Simulation summary

YGeRuO6 [P312, No. 149] was studied in r²SCAN, where its shear modulus equals 78 GPa and its Young's modulus E equals 204 GPa.